Computed values

With DD-PBE0, we obtain for the H2O/2OH defect from one additional water molecule in amorphous In-Ga-Zn-O (cation composition 2:1:1) (at a site beside a void where it rests at charge 0 as two hydroxyls, with O bonded to In at 2.15 Å, In at 2.18 Å, In at 2.45 Å, and O bonded to Zn at 1.95 Å, In at 2.11 Å) (remark: a learned potential made the glass; not checked against measurements, and a related check on crystals missed; one site in one model) an E(2 OH) − E(intact molecule) of -0.33 eV. Calculations on the decomposition Ir(CH2CHCH2)2* → Ir(CH2CHCH2)(CH2CHCH)* + H* over Si-terminated IrSi(011), indexed with b < a < c with RPBE//rev-vdW-DF2 yield a forward barrier E_a,fwd, referenced to the adsorbed reactant of 0.70 eV. With ωB97M-V/SMD//B3LYP-D4, we obtain for the intermediate in the aqueous cleavage of the Si-N bond of Si(NHSiH3)(OH)2-NHSiH3 (a cluster model of silicon nitride) by H3PO4 (3 further explicit waters, etchant at 1 mol/L, associative path; at this point: adduct) a Wiberg bond index of the Si–N bond to the leaving group of 0.41, an IAO charge on the central Si atom of 1.79 e and an IAO charge on the leaving N of -0.93 e. Calculations on a vacancy of C next to a vacancy of Si in 4H-SiC (P63mc) (4H polytype, charge -3, spin 1/2, on the hexagonal site of C and the quasi-cubic site of Si, about Cs symmetry, nucleus: C with 4 Si at 1.87 to 1.91 Å, 1.87 Å from the atom with the most spin) with PBEsol on HSE06 geometries yield an isotropic ¹³C hyperfine coupling constant of 4.10 MHz, a dipolar ¹³C hyperfine coupling constant T (A∥ = a_iso + 2T) of 2.97 MHz and a site spin magnetisation (Voronoi-cell integration) of 0.031 electrons. With DD-RSH-CAM, we obtain for a substitutional As impurity at the N site (AsN) in InN (indium nitride) (remark: an unsure finite-size correction; not converged with the cell's size; a charge may not be stable; this method missed its lab check) a (+2/+1) defect level above the top of the valence band of 0.01 eV and a (+2/+1) defect level below the bottom of the conduction band of 0.67 eV. With DFT-r2SCAN, we obtain for KNa2 (P6_3/mmc, No. 194) (after r2SCAN structural relaxation) (remark: a lower, magnetic state may exist) an average Fermi velocity of 7.53 ×10⁵ m/s. With LAK on r²SCAN geometries, we obtain for Cl-doped SnO2 (P42/mnm, 1.04% of O sites substituted, 5.7×10²⁰ cm⁻³) (host at its undoped r2SCAN lattice constants, regularly spaced neutral dopants with local mm2 symmetry, without spin-orbit effects) (remark: not checked against measurements; another form is close in energy, and other methods may prefer it) a host-core-aligned shift of the valence band maximum (VBM) with doping of -0.015 eV, a remaining spectral weight at the top of the valence band of 97 %, a VBM weight on Cl of 0.3 %, a shift of the conduction band minimum on doping, referenced to the host atomic cores of -0.013 eV, a fraction of spectral weight preserved at the conduction band edge of 99 % and a percentage contribution of chlorine to the conduction band minimum (CBM) of 0.5 %. Calculations on CH3CH* dissociation to CH2CH* + H* on the Al3Sc(111) surface exposing both Al and Sc with harmonic transition-state theory on rev-vdW-DF2 (remark: this method missed its lab check on barriers) yield a log10(k_1/s⁻¹), forward step, T = 200 °C of 3.3, a log10(k_1/s⁻¹), forward step, T = 300 °C of 5.0, a log10(k_1/s⁻¹), forward step, T = 400 °C of 6.2 and a log10 of the backward rate constant in site⁻¹ s⁻¹ at 300 °C and unit coverages of 8.4. Calculations on an O atom (neighbours Ga at 1.85 Å (which has 4 O), Zn at 1.97 Å (4 O), Ga at 2.09 Å (5 O), Zn at 2.11 Å (6 O); 2.4 Å from the defect) at interstitial H (charge 0; as H on metal; nearest metals Zn at 1.7 Å, Ga at 2.2 Å, Zn at 2.8 Å, Ga at 2.8 Å and Ga at 3.0 Å) in amorphous InGaZnO4 (a-InGaZnO4) with LAK on r²SCAN geometries (remark: a learned potential made the glass; this form is never the stable one in HSE06) yield a s-like net spin within the atom's PAW radius of 0.003 electrons and a p contribution to the atom's net spin in its projector augmented-wave (PAW) sphere of 0.056 electrons. With RPBE//rev-vdW-DF2, we obtain for the reaction AlH3Cl* → AlH3* + Cl* on Mo(110) (remark: a bond is so stretched that an adsorbate may be little more than its pieces) a forward barrier E_a,fwd, referenced to the adsorbed reactant of 0.55 eV. With transition-state theory on r²SCAN+rVV10, we obtain for one Ne atom in organosilicate glass (SiCOH) with CH3/Si = 1 (Si22C22O33H66 model) (remark: not checked against measurements; the glass is a bond-switching model; uncertain by an order of magnitude or more; a real film may be far more permeable; in some cells the gas only turns or shifts at the saddle, or what the saddle joins is unconfirmed, or the barrier is only a lower bound for its path, or one of the path's saddles is unconfirmed, so the barrier may be too low) a log10 of the permeability coefficient in mol/(m·s·Pa) at infinite dilution and 25 °C, median over 5 simulation cells of -15.7, a log10 of the permeability coefficient in mol/(m·s·Pa) at infinite dilution and 200 °C, median over 5 simulation cells of -14.8 and a log10 of the permeability coefficient in mol/(m·s·Pa) at infinite dilution and 400 °C, median over 5 simulation cells of -14.3. Calculations on the reaction AsH3(g) → AsH2* + H* (dissociative adsorption) at the two atoms of one dimer (bare Si and bare Si) on clean Si(001)-(2×1) (surface cell area 2.36 nm²) with transition-state theory on HSE06-D3(BJ)//r²SCAN+rVV10 (remark: r2SCAN+rVV10 missed its lab check on barriers) yield a base-10 logarithm of the rate constant (s⁻¹) at 400 °C, with the adsorbed state as the initial state of 8.3, a base-10 logarithm of the rate constant (s⁻¹) at 600 °C, with the adsorbed state as the initial state of 9.3, a base-10 logarithm of the rate constant (s⁻¹) at 800 °C, with the adsorbed state as the initial state of 10.0 and a base-10 logarithm of the rate constant (s⁻¹) at 1000 °C, with the adsorbed state as the initial state of 10.4. Calculations on cyclo-[C(CHCH3)CCCHCH] on Si-terminated NiSi2(111) with optB88-vdW//rev-vdW-DF2 (remark: the same calculation in rev-vdW-DF2 missed its lab check) yield a reaction energy of formation from gaseous CH4 and gaseous H2 of 7.54 eV. With DFT-PBEsol, we obtain for the Si adatom on the Si-terminated (021) surface of C49 TiSi2 (surface reconstruction not considered) (remark: the same calculation in r2SCAN missed its lab check on pure metals' adatoms; a lower path may exist; another, rearranged cut of this plane is lower; this ideal face wouldn't be stable in equilibrium) a migration energy barrier transverse to [100] of 0.99 eV. With ωB97X-D3(BJ), we obtain for gaseous GaH3(CO)⁺ (doublet, cation of: carbonyltrihydridogallium) a largest ∠H–Ga–H of 141 deg. With PBEsol on HSE06 geometries, we obtain for a vacancy–N defect pair (VO–NO) in rutile tin dioxide (P4_2/mnm, No. 136) (charge +2, spin 1/2, about C2v symmetry, nucleus: O with 3 Sn at 2.06 to 2.08 Å, 2.99 Å from the atom with the most spin, mean of 4 alike) an isotropic part of the ¹⁷O hyperfine tensor of -0.06 MHz, a uniaxial hyperfine constant b of the oxygen-17 nucleus (A∥ = a + 2b) of -2.44 MHz, a ¹⁷O quadrupolar coupling constant C_Q of 6.11 MHz and a site spin magnetisation (Voronoi-cell integration) of 0.012 electrons. Calculations on a substitutional Cr impurity at the B site (CrB) in BN (boron nitride) (F-43m, No. 216) (defect charge +1, spin moment 2 μ_B, concentration 1·10²⁰ cm⁻³, neglecting scattering by free electrons and holes) with r²SCAN + T-matrix and Boltzmann transport (remark: this method missed its lab check on dopants that give free carriers; the defect's scattering is probably a little low; leaves out scattering by the defect's spin or reorientation) yield a reduction in lattice thermal conductivity at 300 K of 56 % and a defect-induced thermal resistivity at 300 K of 1.6 m K/kW. Calculations on the reaction Ru(cymene)(chd) → Ru(cymene)* + chd (Ru(cymene)(chd) = (1,3-cyclohexadiene)(p-cymene)ruthenium) on amorphous Al2O3 with 7.2×10¹⁴ OH/cm² (1.11 nm² surface unit cell) with optB88-vdW//r²SCAN+rVV10 (remark: not checked against measurements; one patch of a glass that a learned potential made; other bonds change too; the adsorbed product is no minimum; the slab has a lower form) yield a desorption energy of the gaseous by-product of 1.06 eV. With RPBE//r²SCAN+rVV10, we obtain for the reaction 2 As (top layer) → As2(g) + a dimer vacancy (desorption of a group V dimer) at the two atoms of one dimer (bare As and bare As) on clean As-terminated Si(001)-(2×1) (surface cell area 2.36 nm²) (remark: not checked against measurements; for the first to leave a perfect terrace; its electronic state is in doubt) a reaction energy to the separated products of 5.42 eV. Calculations on a vacancy on the O sublattice (VO) in rutile germanium dioxide (ground-state configuration in each charge state) with DFT-HSE06 (remark: not checked against measurements) yield a (+2/0) defect level above the top of the valence band of 2.64 eV, a pressure derivative of the (+2/0) level position above the valence-band maximum of -4 meV/GPa and a d[E_C − ε(+2/0)]/dP of 57 meV/GPa. Calculations on an O atom (bonded to 1 In and 3 Zn; 3.86 Å from the defect) at interstitial H (charge +1; as a hydroxyl; nearest metals Zn at 2.2 Å, Zn at 2.5 Å, In at 2.6 Å, In at 2.8 Å and In at 2.8 Å) in amorphous indium gallium zinc oxide with an atomic ratio of In:Ga:Zn = 1:1:2 with LAK on r²SCAN geometries (remark: such values missed their lab check; a learned potential made the glass) yield a C_Q(¹⁷O) of -2.48 MHz. With HSE06 on r²SCAN+rVV10 geometries, we obtain for wurtzite GaN:Sc with 16.7% cation substitution and Sc columns running along the c axis (stress-free Ga40Sc8N48 supercell, lowest-barrier unconstrained polarization reversal pathway found in 48 f.u.) a computed band gap (at the transition state) of 3.3 eV. With r²SCAN+rVV10, we obtain for the reaction Hf(NEtMe)4 → Hf(NEtMe)3* + NEtMe* (Hf(NEtMe)4 = tetrakis(ethylmethylamido)hafnium) at a full inhibitor layer of ethanol (bound by EtOH → C2H5O* + ½ H2; 5.7 per nm²) on bare (0001) face of ruthenium (1.57 nm² surface unit cell) (remark: an unconfirmed saddle; the inhibitors move aside, over an unknown barrier) a r‡(Hf–N) for the reacting atoms of 2.32 Å and a r‡(N–Ru) for the reacting atoms of 3.02 Å. With r²SCAN with a full core hole, we obtain for an O atom (of a hydroxyl; neighbours Ga at 1.88 Å (which has 4 O), Ga at 2.08 Å (5 O); H at 0.977 Å; 0.98 Å from the defect) at interstitial H (charge +1; as a hydroxyl; nearest metals Ga at 2.4 Å, Ga at 2.5 Å, Ga at 2.5 Å, Ga at 2.7 Å and Ga at 2.8 Å) in amorphous Ga2O3 (a-Ga2O3) (1 eV smearing, energy calibration from the experimental ZnO peak position) (remark: not checked against measurements; a learned potential made the glass) an O K-edge XANES peak cross-section (only peak) of 1.35 Mb. With PBEsol on r²SCAN+rVV10 geometries, we obtain for tetragonal (P4mm) PbTiO3(001) sandwiched between short-circuited Pt(001) electrodes (17 cation planes thick, ending in TiO2, fcc Pt strained to fit the film, abrupt single-domain model, with Sn in place of all the outermost cations at its top interface, polarized away from the top interface) (remark: the same calculation in HSE06 missed its lab check) an electron SBH at the interface on the tail side of the polarization vector of 0.65 eV, an electron SBH at the interface on the head side of the polarization vector of 0.35 eV, a Schottky barrier for holes Φ_Bp (P away from the contact) of 1.05 eV and a p-type SBH (polarization into the interface) of 1.35 eV. Calculations on the gas-phase ion-pair formation e⁻ + C7F8 → C7F7⁺ (SMILES F[C](F)c1c(F)c(F)c(F)c(F)c1F) + F⁻ + e⁻ (parent molecule: octafluorotoluene) with ωB97M-V//ωB97X-D3(BJ) (remark: not checked against measurements) yield a thermodynamic threshold energy at 0 K of 9.21 eV. With transition-state theory on ωB97M-V//r²SCAN+rVV10, we obtain for SnCl4 adsorbed on methylated amorphous SiO2 with 2.8 Si-CH3/nm² and 1.4 OH/nm² (model of SiOCH) (1.45 nm² surface unit cell) (remark: not checked against measurements; one patch of a glass that a learned potential made; the slab may have a lower form) an Arrhenius activation energy for molecular desorption (250 °C) of 0.50 eV, a log10 of the rate coefficient for molecular desorption in s⁻¹ at 150 °C of 10.8, a log10 of the rate coefficient for molecular desorption in s⁻¹ at 250 °C of 12.0 and a log10 of the rate coefficient for molecular desorption in s⁻¹ at 350 °C of 12.8. With ωB97M(2)//PBE0-D3(BJ), we obtain for the gas-phase reaction TeH(NEt2) → Te + HNEt2 (remark: not checked against measurements; spin-orbit coupling is treated only roughly) a ΔH_298K for the reaction of 54.8 kJ mol⁻¹. With DFT-r2SCAN, we obtain for an In atom (bonded to 6 O; 3.02 Å from the defect) at interstitial H (charge -1; as H on metal; nearest metals In at 1.8 Å, In at 2.2 Å, In at 2.5 Å, In at 3.0 Å and In at 3.2 Å) in a-InGaO (In:Ga = 2:1) (remark: not checked against measurements; a learned potential made the glass; usually not the lowest form at this charge; includes a lasting rearrangement of the glass; without the cell's charged background, about 0.2 eV higher per unit of positive charge; with the core hole its sign may differ) an initial-state In 1s binding energy relative to the average for indium in the defect-free film of -0.11 eV and an initial-state indium 1s core-electron binding energy minus that of the same atom without the defect of 0.10 eV. With one-shot HSE06 on r²SCAN+rVV10 orbitals and geometries, we obtain for an unsupported c-HfO2(111) film (P-43m, 5 cation layers) (in-plane lattice relaxed, with areas as cut, bare, held to its symmetry) (remark: not checked against measurements; keeps its phase only while its symmetry is held) a surface energy (mean of both faces) of 1.0 J m⁻² and an energy with respect to the bulk monoclinic (P21/c) phase of 450.4 meV per cation. With DD-RSH-CAM, we obtain for a substitutional Rh impurity at the In site (RhIn) in InAs (indium arsenide) (remark: a lower state may be missing; unreliable, as a larger cell changes the relaxation energy greatly; this method missed its lab check on levels) a mean phonon energy of the q → q + 1 hole-capture transition with q = 0 of 17 meV. Calculations on substitutional W (WGe) in Ge (germanium) (charge-neutral, N↑ − N↓ = 2) with HSE06 (partly with r²SCAN force constants) + T-matrix and Boltzmann transport (remark: the same calculation in r2SCAN missed its lab check; leaves out scattering by the defect's spin or reorientation; from a small supercell, whose images affect the defect strongly) yield a critical defect density n_c for a 10% loss of lattice thermal conductivity (LTC) at 300 K of 7.3e+18 per cm³ and a critical defect density n_c for a 50% loss of lattice thermal conductivity (LTC) at 300 K of 1.6e+20 per cm³.